According to PBEsol, the (10$\bar{1}$0) face of Ru$_5$Co (space group R32) (thickness t = 8.0 Å) has a net magnetic moment μ of 0.1 μB/atom. According to PBEsol, Cu$_2$InFeSe$_4$ (space group I$\bar{4}$2m) has a net magnetic moment μ of 0.5 μB/atom.